First-principles data

According to r2SCAN molecular dynamics, the recoil ejection of SiCl3 from the surface of α-quartz SiO2(0001) with 9.7 geminal silanol groups per nm², after substitution of Cl for OH at 9.7 per nm² (15.58 eV of recoil energy imparted along the outward normal to the entire SiCl3 moiety, attached via 1 Si–O bond with its Si lying 1.94 Å beneath the topmost atom, 1.44 nm² simulation cell, 0 K, single run) has a peak restoring force F_max on SiCl3 of 6.39 eV/Å, an upward displacement of the SiCl3 at maximum restoring force of 1.45 Å, an outgoing polar angle θ_out of SiCl3 at the point of escape of 32 degrees, an in-plane COM kinetic energy of the outgoing SiCl3 as it escapes the surface of 0.35 eV, a kinetic part of the SiCl3 rovibrational energy at escape of 0.88 eV and a slab kinetic energy at the moment of SiCl3 escape of 4.84 eV.